Simulation summary

bixbyite indium oxide (Ia3̄)
functional: SevenNet-l3i5 (machine-learned potential)
E_form: -1.59 eV per atom
measured: formation enthalpy = -930.9 kJ/mol (298 K)

YFrO₂ (P6₃/mmc), neutral Fr monovacancy, 32-atom cell, from the pure elements
functional: GGA-PBEsol
energy of formation: 2.08 eV

Al₈Ni₄Ca (C2/m), neutral Ni monovacancy, 26-atom cell
functional: vdW-DF3-opt2
density of states within about 0.4 eV of the Fermi energy: 0.359 states/eV per atom

Mn₄Sr₂Si₃Ge (Amm2)
functional: r²SCAN
density ρ: 4.604 g/cc
average nearest-neighbour interatomic distance: 2.694 angstrom
lattice parameter a: 6.069 angstrom
unit-cell edge length b: 6.063 angstrom
c-axis length: 10.82 angstrom
average distance from Ge to its 4 nearest neighbors: 2.586 angstrom

(111)-oriented thallium hexachloroplatinate surface (Fm3̄m), 22.4 Å film
functional: r²SCAN
specific surface energy: 0.09 J m⁻²

In2AlN3 (I-4m2), (100) surface, 8.4 Å film
functional: GGA-PBEsol
specific surface energy: 1.70 J m⁻²

BiCdAsO₅ (P1̄)
functional: r²SCAN
strong optical absorption onset E_onset at 10 μm⁻¹: 4.308 eV
reflectance R at λ = 589 nm: 12.68 %
n at 589 nm: 2.106
optical extinction coefficient at a wavelength of 589 nm: 0.000
n at 193 nm: 2.044
optical extinction coefficient at a wavelength of 193 nm: 1.144

(010)-oriented RaS₂ surface (C2/c), 4.8 Å film
functional: HSE
IP: 5.67 eV